Simulation summary

compound, symmetry, case, method, remark, result, experiment
HfGeO4, No. 65, -, DFT (PBE), -, average ε_∞ 4.710; polarization-averaged long-wavelength refractive index 2.170, -
ordered W0.25Mo0.75Se0.5Te1.5, -, "neutral tungsten on the tellurium site (site 5 of 6) in a sheet, 24-atom simulation cell", vdW-DF-C09, doubtful, WF 5.0 eV, -
Sb6STe8, No. 12, "2D form, layer count 1", DFT-LDA, -, electron effective mass 0.11 m_e, -
TiSnPtSe6, No. 156, "arsenic at the selenium position (site 1 of 6), 1/24 substitution", PBE+D3(BJ), -, electronic density of states near the Fermi level (within about 0.4 eV) 0.356 states/eV per atom, -
ScHf3, -, "thin film exposing the (0001) face, around 10 Å in thickness", DFT (PBEsol), -, WF 4.2 eV, -
Fe2Co3Pt3, No. 115, "copper at the iron position (next to 8 Co and 4 Pt), x_Cu = 25%", RPBE, -, electronic density of states near the Fermi level (within about 0.4 eV) 0.932 states/eV per atom; spin polarisation near the Fermi level -47.43 %; total spin magnetic moment of the cell 21.44 μ_B; highest spin magnetic moment among all atomic sites 2.933 μ_B, -
CuO(101) surface, No. 131, 12.8 Å thick film, PW91, -, WF 5.6 eV, CuO (C2/c): work function = 5.34 eV (photoemission)
Si4Ge2As3P3, -, sheet, PET-OMAD-S (machine-learned potential), -, enthalpy of mixing from the two-dimensional end members Ge2AsP and Si2AsP of the same structure type 9.684 meV per atom, -
tetragonal WSi2(001) surface, No. 139, 3.9 Å thick film, rev-vdW-DF2, -, surface energy γ 2.6 J/m^2, -
MoFe2B4, -, "(001) film, about 12 Å thick, with Os for the outermost Fe", DFT (PBE), -, electronic density of states near the Fermi level (within about 0.2 eV) 0.473 states/eV per atom; spin polarisation near the Fermi level -34.83 %; highest spin magnetic moment among all atomic sites 0.612 μ_B, -
CoPt, -, "thin film exposing the (001) face, slab thickness ca. 9 Å, Miller indices {311} in the underlying cubic lattice, Ni substitution at the outermost Pt positions", DFT (PBEsol), -, WF 5.0 eV, -
PdZn(11-20) surface, No. 166, 8.5 Å thick film, DFT (PBE), -, WF 4.5 eV, -